Task: estimate the BKS (force field) result for SiO$_{2}$ (P6$_{2}$22, hexagonal).
Answer: E − E(P41212) -45.38 meV/atom